Simulation summary

the reaction Ti(N(CH3)2)2Cl2* → Ti(CH3NCH2)(N(CH3)2)Cl2* + H* on Al-terminated γ-TiAl(110) precovered with 6.6 H per nm² (1.37 nm² cell) was studied in harmonic transition-state theory on RPBE//rev-vdW-DF2 (remark: the layer rearranges into a lower form than its reference; the layer has a lower arrangement that the search missed; counts from the reactant's rearranged layer; the top may be too high, as its layer is in a higher form than the reactant's; may be too fast, as any rise to the separated fragments isn't counted), where its decadic logarithm of the forward rate coefficient in s⁻¹ at 200 °C equals -3.3, its decadic logarithm of the forward rate coefficient in s⁻¹ at 300 °C equals -0.3 and its decadic logarithm of the forward rate coefficient in s⁻¹ at 400 °C equals 1.8.

PtAl2 (space group Fm-3m) (fluorite-type structure, under a constant hydrostatic pressure of 4 GPa, in tension along [111], other stresses relaxed, stress and strain counted from the hydrostatic state) was studied in DFT-r2SCAN (remark: past the first instability in r2SCAN), where its shortest Pt–Al bond length at peak stress among bonds present in the unstrained crystal equals 2.51 Å, its longest Pt-Al distance at maximum stress among pairs that are neighbours in the undeformed lattice equals 3.24 Å, its smallest aluminum–aluminum separation at maximum stress between atoms that were neighbours at zero strain equals 2.92 Å and its d_max(Al–Al) at peak stress over the neighbour pairs of the undeformed lattice equals 3.35 Å.

Within DFT (LDA), planar-constrained hexagonal h-AlN with 8.33% of the cations replaced by Zn and 8.33% by Ti (-2% biaxial strain relative to the wurtzite phase's (0001) plane, one Al40Zn4Ti4N48 SQS cell) (remark: not checked against measurements) is found to have an a lattice parameter of 3.057 Å and a c of 4.524 Å.

Ti on Hf's site next to interstitial Li in monoclinic HfO2 (space group P21/c) (in its lowest form at each charge) was studied in DFT-HSE06 (remark: the supercell may bias an open shell's anisotropy; not checked against measurements), where its lowest principal value of the force dipole tensor at defect charge q = 0 (positive when it dilates the crystal) equals -4.3 eV, its intermediate principal elastic dipole component, charge 0 (sign convention: positive = expansive) equals -2.1 eV and its largest principal value of the elastic dipole tensor in charge state 0 (positive for lattice expansion) equals 3.3 eV.

Within DFT-HSE06, an O vacancy with added 2 F near the interface of SiO2 on the polar faces of 4H-SiC (in a-SiO2 5.0 Å from interface 1, the Si-face 4H-SiC(0001)/a-SiO2 interface) (remark: one site in one model; shallow levels aren't counted) is found to have an energetically favored charge state across the whole 4H-SiC bandgap of 0.00 e.

the aqueous conversion of [B(C2H4NO2)(C2H5NO2)(OH)2] (tetrahedral, singlet, ligand bound by 1 amine N and 1 carboxyl O, protonated at amine N) to [B(C2H4NO2)2(OH)] (tetrahedral, singlet, ligand bound by 2 amine N and 1 carboxyl O) (balanced by liquid water; ligand, in any protonation state: glycinate) was studied in r2SCAN-D4/SMD//B3LYP-D4 with no outer waters (remark: not checked against measurements), where its standard Gibbs energy difference (products − reactants) at 25 °C equals 7.5 kJ/mol.

One impact of a neutral 50 eV Ar atom on reorganized amorphous Si3N4 network with fluorine and NH present (incidence at 30° to the normal, projectile path 0.63 Å from N 1.0 Å under the surface top and 1.27 Å from H 0.8 Å under the surface top, 0 K slab, depths from the highest atom of the host, negative above it) was studied in r2SCAN molecular dynamics (remark: one trajectory, not a mean; a learned potential made the glass), where its distance from the impinging particle to its closest neighbor after 0.8 fs of simulation time equals 3.04 Å, its distance from the impinging particle to its closest neighbor after 5 fs of simulation time equals 2.69 Å, its distance from the impinging particle to its closest neighbor after 9.2 fs of simulation time equals 2.48 Å, its distance from the impinging particle to its closest neighbor after 13.4 fs of simulation time equals 2.45 Å, its distance from the impinging particle to its closest neighbor after 17.7 fs of simulation time equals 2.06 Å and its distance from the impinging particle to its closest neighbor after 22.2 fs of simulation time equals 1.61 Å.

A defect pair of a nitrogen-site vacancy and silicon incorporated on the aluminum sublattice in wurtzite aluminium nitride (charge -1, spin 1/2, about Cs symmetry, nucleus: Al with 3 N at 2.00 to 2.01 Å, with the most spin) was studied in PBEsol on HSE06 geometries (remark: the isotropic part lacks core polarization), where its ²⁷Al Fermi contact coupling A_iso equals 30.3 MHz and its axial part b of the aluminum-27 hyperfine interaction (A∥ = A_iso + 2b) equals 11.5 MHz.

The removal of one surface atom as GeO(g) on Ge(100)-(2×1):Cl (one Cl per dimer atom) with 12.5 O per nm² adsorbed (1.28 nm² surface cell) was studied in RPBE//r2SCAN+rVV10 (remark: not checked against measurements; a rebuilt layer, which a real surface needn't reach; an upper bound), where its energy cost of removal at the easiest site found, with any ligands abstracted from the surface equals 2.34 eV.

Si diffusion along the Σ11 (332)[1-10] symmetric tilt grain boundary in bcc W was studied in DFT-PBEsol (remark: the same calculation in r2SCAN missed its lab check), where its energy penalty for substitutional occupancy by Si relative to its most stable state there equals 0.00 eV, its relative stability of the Si_W–V_W pair (energy above the most stable Si state there) equals 1.38 eV and its relative stability of the Si interstitial/interstitialcy (energy above the lowest-energy Si state there) equals 0.58 eV.

Within r2SCAN on HSE06 geometries, a defect pair of indium incorporated on the zinc sublattice and silver incorporated on the zinc sublattice in wurtzite zinc monoxide (charge +1, spin 1/2, about C1 symmetry, nucleus: Zn with 4 O at 1.95 to 1.99 Å, 3.05 Å from the atom with the most spin) (remark: the sign means little, as η is near 1) is found to have a ⁶⁷Zn electric quadrupole coupling e²qQ/h of -6.84 MHz.

Within PBE0-D3(BJ) on r2SCAN+rVV10 geometries, one CO molecule in vitreous GeSe2 (most stable site in a single supercell, center 3.63 Å from the nearest unperturbed host atom, shortest guest–host distance d(C–Se) = 3.45 Å) (remark: not checked against measurements; a learned potential made the glass) is found to have a gas insertion energy E_ins (w.r.t. the free gas, negative for binding) of -0.30 eV.

Within LAK on r2SCAN geometries, an In atom (bonded to 6 O; 3.86 Å from the defect) at an O vacancy (charge +2; the missing O was bonded to 3 In; nearest metals In at 2.2 Å, In at 2.4 Å, In at 2.7 Å, Zn at 2.9 Å and In at 3.4 Å) in amorphous indium zinc oxide with an atomic In:Zn ratio of 5:1 (remark: such values missed their lab check, which had only other elements; a learned potential made the glass) is found to have a ¹¹⁵In NQCC (C_Q) of 193 MHz.

Within rev-vdW-DF2//r2SCAN+rVV10, the reaction N(surface) + O2(g) → 2 O(surface) + 1/2 N2(g) on initially bare ZrN(100), after replacing 7.2 N per nm² by 2 O each (0.84 nm² cell) (remark: not checked against measurements; a rebuilt layer, which a real surface needn't reach) is found to have a mean ΔE_rxn from zero up to this coverage of -6.73 eV.

Within PBE0-D3(BJ)//ωB97X-D3(BJ), the reactant adduct in the vapor-phase protolysis step SiHCl2OH + H2O → SiCl2(OH)2 + H2 (multiplicity = 1) (remark: not checked against measurements) is found to have an enthalpy relative to the separated reactants at 298 K of -29.8 kJ/mol.

a neutral Lu atom interacting with a neutral Ta atom in vacuum (lowest-energy electronic solution found, vs. two non-interacting atoms) was studied in scalar-relativistic PBE0 (remark: not checked against measurements), where its interatomic potential at 0.9 Å equals 429.7 eV and its interatomic potential at 1 Å equals 254.1 eV.